{"formula": "monoclinic HfO2", "sg": "P21/c", "case": "Pd on Hf's site, in its lowest form at each charge", "xc": "HSE06", "remark": "not checked against measurements", "Ω_rel for q = -1 with EF at the valence-band maximum [Å³]": 2.9, "relaxation volume of the defect with charge -1, electron chemical potential at the CBM [Å³]": 2.8}
{"formula": "ordered Hf0.5Zr0.5O2", "sg": "No. 7", "case": "N(O)–V(O) pair, alloy with ordered site occupancies, energetically preferred defect structure taken separately for each charge", "xc": "HSE06", "remark": "not checked against measurements", "Ω_rel for q = -1 with EF at the valence-band maximum [Å³]": 0.5, "relaxation volume of the defect with charge -1, electron chemical potential at the CBM [Å³]": -1.2, "formation energy shift per percent of tensile biaxial (001) strain, q = -1, at EF = EV [meV/%]": -31, "slope of defect formation energy vs. tensile strain, uniaxial stress along [100], charge -1, Fermi level at the valence band edge [meV/%]": 22}
{"formula": "c-Si", "case": "Ta(Si), lowest-energy structure taken separately for each charge", "xc": "HSE06", "relaxation volume ΔV_rel of the 0 charge state [Å³]": 10.4, "(dE_f/dε_∥)_min over orientations, (001) biaxial strain, tension positive, q = 0 [meV/%]": -99, "largest (most positive or least negative) strain derivative of the formation energy among defect orientations, (001) biaxial tension, q = 0 [meV/%]": -42, "minimum ∂E_form/∂ε over orientations, uniaxial tension along [110] with lateral relaxation, charge state 0 [meV/%]": -46, "dE_f/dε for uniaxial stress ∥ [110] (ε > 0 in tension, q = 0, max. over orientations) [meV/%]": -19}
{"formula": "C", "sg": "No. 227", "case": "Si(C)–V(C) pair, lowest-energy structure taken separately for each charge", "xc": "r2SCAN", "Ω_rel for q = -2 with EF at the valence-band maximum [Å³]": 3.1, "relaxation volume of the defect with charge -2, electron chemical potential at the CBM [Å³]": 1.5, "formation energy shift per percent of tensile biaxial (001) strain, q = -2, at EF = EV [meV/%]": -157, "dE_f/dε for uniaxial stress ∥ [110] (ε > 0 in tension, q = -2, EF = E_VBM, min. over orientations) [meV/%]": -246, "strain coefficient of the formation energy (tension positive) for uniaxial loading along [110] with free lateral relaxation, most positive over orientations, charge -2, Fermi level at EV [meV/%]": 90}
{"formula": "cubic BN", "case": "C(N)–H(i) pair, lowest-energy structure taken separately for each charge", "xc": "r2SCAN", "remark": "the pair may not be bound; not checked against measurements", "Ω_rel for q = -2 with EF at the valence-band maximum [Å³]": 7.3, "relaxation volume of the defect with charge -2, electron chemical potential at the CBM [Å³]": 6.2, "lowest (most negative or least positive) strain derivative of the formation energy among defect orientations, (001) biaxial tension, charge state -2, Fermi level at the valence band maximum [meV/%]": -287, "(dE_f/dε_∥)_max over orientations, (001) biaxial strain, tension positive, q = -2, EF = E_VBM [meV/%]": -265, "dE_f/dε for uniaxial stress ∥ [110] (ε > 0 in tension, q = -2, EF = E_VBM, min. over orientations) [meV/%]": -164, "strain coefficient of the formation energy (tension positive) for uniaxial loading along [110] with free lateral relaxation, most positive over orientations, charge -2, Fermi level at EV [meV/%]": -124}
{"formula": "zincblende Si0.5Ge0.5", "case": "Ga(Si)–P(Ge) pair, alloy with ordered site occupancies, energetically preferred defect structure taken separately for each charge", "xc": "DD-r2SCAN", "remark": "not checked against measurements", "relaxation volume ΔV_rel of the 0 charge state [Å³]": -2.5, "rate of change of formation energy with (001) in-plane biaxial tensile strain at charge 0 [meV/%]": 18, "minimum ∂E_form/∂ε over orientations, uniaxial tension along [110] with lateral relaxation, charge state 0 [meV/%]": 8, "dE_f/dε for uniaxial stress ∥ [110] (ε > 0 in tension, q = 0, max. over orientations) [meV/%]": 9}
{"formula": "zincite (ZnO)", "case": "N(O), lowest-energy structure taken separately for each charge", "xc": "DD-r2SCAN", "remark": "not checked against measurements", "relaxation volume ΔV_rel of the 0 charge state [Å³]": 1.2, "rate of change of formation energy with (001) in-plane biaxial tensile strain at charge 0 [meV/%]": -45, "minimum ∂E_form/∂ε over orientations, uniaxial tension along [100] with lateral relaxation, charge state 0 [meV/%]": -21, "dE_f/dε for uniaxial stress ∥ [100] (ε > 0 in tension, q = 0, max. over orientations) [meV/%]": -8}
{"formula": "hexagonal GaN", "case": "Al(Ga), lowest-energy structure taken separately for each charge", "xc": "HSE06", "remark": "not checked against measurements", "relaxation volume ΔV_rel of the 0 charge state [Å³]": -2.0, "rate of change of formation energy with (001) in-plane biaxial tensile strain at charge 0 [meV/%]": 35, "dE_f/dε (uniaxial stress ∥ [100], tensile ε > 0, q = 0) [meV/%]": 12}
{"formula": "alpha-quartz SiO2", "sg": "P3221", "case": "interstitial O, in its lowest form at each charge", "xc": "r2SCAN", "remark": "not checked against measurements", "relaxation volume ΔV_rel of the 0 charge state [Å³]": 15.8, "rate of change of formation energy with (001) in-plane biaxial tensile strain at charge 0 [meV/%]": -36, "minimum ∂E_form/∂ε over orientations, uniaxial tension along [100] with lateral relaxation, charge state 0 [meV/%]": -16, "dE_f/dε for uniaxial stress ∥ [100] (ε > 0 in tension, q = 0, max. over orientations) [meV/%]": -13}
{"formula": "WSi2", "sg": "No. 139", "case": "F(i)", "xc": "r2SCAN", "relaxation volume in a 225-site supercell [Å³]": 17.1, "distance from the point-defect atom to the closest silicon atom [Å]": 1.57, "net atomic charge of the F defect atom from Bader analysis [e]": -0.99}
{"formula": "CuAu-I ordered InGaAs2", "sg": "P-4m2", "case": "Ti on Ga's site, an ordered alloy, in its lowest form at each charge", "xc": "HSE06", "remark": "not checked against measurements", "Ω_rel for q = +1 with EF at the valence-band maximum [Å³]": 4.3, "relaxation volume of the defect with charge +1, electron chemical potential at the CBM [Å³]": 20.9, "formation energy shift per percent of tensile biaxial (001) strain, q = +1, at EF = EV [meV/%]": -68, "slope of defect formation energy vs. tensile strain, uniaxial stress loading along tetragonal [100], charge +1, Fermi level at VBM [meV/%]": -33}
{"formula": "TiSi2", "sg": "No. 70", "case": "He trapped at a vacancy of Ti, He coordination: 10 Si + 4 Ti", "xc": "r2SCAN", "remark": "rough, from a coarse k-mesh", "relaxation volume ΔV_rel [Å³]": 1.0}
{"formula": "C-type Sc2O3", "case": "F(O)–H(i) pair, lowest-energy structure taken separately for each charge", "xc": "HSE06", "remark": "not checked against measurements", "relaxation volume ΔV_rel of the 0 charge state [Å³]": 4.4, "(dE_f/dε_∥)_min over orientations, (001) biaxial strain, tension positive, q = 0 [meV/%]": -64, "largest (most positive or least negative) strain derivative of the formation energy among defect orientations, (001) biaxial tension, q = 0 [meV/%]": -48, "minimum ∂E_form/∂ε over orientations, uniaxial tension along [110] with lateral relaxation, charge state 0 [meV/%]": -38, "dE_f/dε for uniaxial stress ∥ [110] (ε > 0 in tension, q = 0, max. over orientations) [meV/%]": -5}
{"formula": "ScSi", "sg": "No. 63", "case": "V(Si)", "xc": "r2SCAN", "relaxation volume in a 96-site supercell [Å³]": -2.0}
{"formula": "4H-SiC", "sg": "P63mc", "case": "interstitial C, in its lowest form at each charge", "xc": "HSE06", "remark": "not checked against measurements", "Ω_rel for q = +1 with EF at the valence-band maximum [Å³]": 11.7, "relaxation volume of the defect with charge +1, electron chemical potential at the CBM [Å³]": 12.1, "formation energy shift per percent of tensile biaxial (001) strain, q = +1, at EF = EV [meV/%]": -352, "dE_f/dε for uniaxial stress ∥ [100] (ε > 0 in tension, q = +1, EF = E_VBM, min. over orientations) [meV/%]": -215, "strain coefficient of the formation energy (tension positive) for uniaxial loading along [100] with free lateral relaxation, most positive over orientations, charge +1, Fermi level at EV [meV/%]": -73}
{"formula": "Al4Ca", "sg": "No. 139", "case": "Al(i)", "xc": "r2SCAN", "relaxation volume in a 180-site supercell [Å³]": 23.8, "distance from the point-defect atom to the closest aluminum atom [Å]": 2.59}
{"formula": "bcc Ta", "case": "Al(Ta)–V(Ta) pair, at the lowest point of the migration energy curve", "xc": "RPBE", "remark": "a rival form or path lies close; the same calculation in PBEsol missed its lab check", "relaxation volume ΔV_rel [Å³]": -10.9}
{"formula": "HfSiO4", "sg": "I41/amd", "case": "interstitial Ga, in the lowest form on its migration path", "xc": "PBEsol", "remark": "not checked against measurements", "Ω_rel for q = +3 with EF at the valence-band maximum [Å³]": 11.1, "relaxation volume of the defect with charge +3, electron chemical potential at the CBM [Å³]": 22.1}
{"formula": "hexagonal La2O3", "sg": "P-3m1", "case": "F on O's site, in its lowest form at each charge", "xc": "HSE06", "remark": "not checked against measurements", "Ω_rel for q = +1 with EF at the valence-band maximum [Å³]": 2.8, "relaxation volume of the defect with charge +1, electron chemical potential at the CBM [Å³]": 3.7, "formation energy shift per percent of tensile biaxial (001) strain, q = +1, at EF = EV [meV/%]": -33, "slope of defect formation energy vs. tensile strain, uniaxial stress along [100], charge +1, Fermi level at the valence band edge [meV/%]": -6}
{"formula": "rocksalt TiN", "sg": "No. 225", "case": "Zn(Ti)", "xc": "RPBE", "remark": "not checked against measurements", "relaxation volume ΔV_rel [Å³]": 1.3, "slope of the defect formation energy versus biaxial strain in the (001) plane (tensile positive) [meV/%]": -32, "slope of defect formation energy vs. axial tensile strain, uniaxial stress in the [100] direction [meV/%]": -13}
{"formula": "wurtzite AlN", "sg": "P63mc", "case": "Zr on Al's site, in its lowest form at each charge", "xc": "r2SCAN", "remark": "not checked against measurements", "relaxation volume ΔV_rel of the 0 charge state [Å³]": 9.7, "rate of change of formation energy with (001) in-plane biaxial tensile strain at charge 0 [meV/%]": -270, "minimum ∂E_form/∂ε over orientations, uniaxial tension along [100] with lateral relaxation, charge state 0 [meV/%]": -118, "dE_f/dε for uniaxial stress ∥ [100] (ε > 0 in tension, q = 0, max. over orientations) [meV/%]": -85}
{"formula": "CuAl2", "sg": "No. 140", "case": "off-center Zr on Cu's site", "xc": "r2SCAN", "remark": "a host atom left its site as it relaxed; may depend on the cell's size", "relaxation volume in a 192-site supercell [Å³]": 21.1, "distance from the point-defect atom to the closest copper atom [Å]": 2.63, "off-center displacement of the Zr defect atom [Å]": 0.84}
{"formula": "CaF2-type CoSi2", "case": "Li(Co)", "xc": "RPBE", "remark": "not checked against measurements", "relaxation volume ΔV_rel [Å³]": 4.0, "slope of the defect formation energy versus biaxial strain in the (001) plane (tensile positive) [meV/%]": -32, "slope of defect formation energy vs. axial tensile strain, uniaxial stress in the [100] direction [meV/%]": -10}
{"formula": "alpha-Ti", "sg": "P63/mmc", "case": "Al on Ti's site next to a vacancy of Ti, in the lowest form on its migration path", "xc": "r2SCAN", "remark": "a rival form or path lies close; the same calculation in PBEsol missed its lab check", "relaxation volume ΔV_rel [Å³]": -8.7}
{"formula": "rocksalt MgO", "case": "H(i)–H(i) pair, lowest-energy structure taken separately for each charge", "xc": "DD-r2SCAN", "remark": "not checked against measurements", "relaxation volume ΔV_rel of the 0 charge state [Å³]": 12.7, "rate of change of formation energy with (001) in-plane biaxial tensile strain at charge 0 [meV/%]": -201, "minimum ∂E_form/∂ε over orientations, uniaxial tension along [110] with lateral relaxation, charge state 0 [meV/%]": -122, "dE_f/dε for uniaxial stress ∥ [110] (ε > 0 in tension, q = 0, max. over orientations) [meV/%]": -67}
{"formula": "bixbyite In2O3", "case": "F(i), at the lowest point of the migration energy curve", "xc": "PBEsol", "remark": "not checked against measurements", "Ω_rel for q = -1 with EF at the valence-band maximum [Å³]": 6.4, "relaxation volume of the defect with charge -1, electron chemical potential at the CBM [Å³]": 1.1}
{"formula": "alpha-Al2O3", "sg": "R-3c", "case": "interstitial In, in the lowest form on its migration path", "xc": "PBEsol", "remark": "not checked against measurements", "Ω_rel for q = +3 with EF at the valence-band maximum [Å³]": 23.0, "relaxation volume of the defect with charge +3, electron chemical potential at the CBM [Å³]": 47.6}
{"formula": "InGaZnO4", "sg": "No. 10", "case": "Fe(i), cation-ordered cell, lowest-energy image of the migration path", "xc": "HSE06", "remark": "a rival form or path lies close; not checked against measurements", "Ω_rel for q = +2 with EF at the valence-band maximum [Å³]": 22.1, "relaxation volume of the defect with charge +2, electron chemical potential at the CBM [Å³]": 29.5}
{"formula": "CoSi", "sg": "No. 198", "case": "F(Si)", "xc": "r2SCAN", "remark": "it's magnetic in only some functionals", "relaxation volume in a 216-site supercell [Å³]": 5.3, "distance from the point-defect atom to the closest cobalt atom [Å]": 2.07, "off-center displacement of the F defect atom [Å]": 0.35, "net atomic charge of the F defect atom from Bader analysis [e]": -0.74, "on-site magnetic moment of the F point defect, component along the net moment of the supercell [μB]": 0.14}
{"formula": "Al3Nb", "sg": "No. 139", "case": "Ni(Nb), Strukturbericht D0_22", "xc": "r2SCAN", "relaxation volume in a 256-site supercell [Å³]": -5.8, "distance from the point-defect atom to the closest aluminum atom [Å]": 2.62, "net atomic charge of the Ni defect atom from Bader analysis [e]": -1.06}
{"formula": "β-Si3N4", "case": "Si(N)–H(i) pair, lowest-energy structure taken separately for each charge", "xc": "HSE06", "remark": "the pair may not be bound; not checked against measurements", "Ω_rel for q = -2 with EF at the valence-band maximum [Å³]": 12.1, "relaxation volume of the defect with charge -2, electron chemical potential at the CBM [Å³]": 7.7, "formation energy shift per percent of tensile biaxial (001) strain, q = -2, at EF = EV [meV/%]": -184, "dE_f/dε for uniaxial stress ∥ [100] (ε > 0 in tension, q = -2, EF = E_VBM, min. over orientations) [meV/%]": -219, "strain coefficient of the formation energy (tension positive) for uniaxial loading along [100] with free lateral relaxation, most positive over orientations, charge -2, Fermi level at EV [meV/%]": 151}
{"formula": "monoclinic ZrO2", "case": "Tc(Zr), lowest-energy structure taken separately for each charge", "xc": "r2SCAN", "remark": "not checked against measurements", "Ω_rel for q = +1 with EF at the valence-band maximum [Å³]": -6.9, "relaxation volume of the defect with charge +1, electron chemical potential at the CBM [Å³]": -6.7}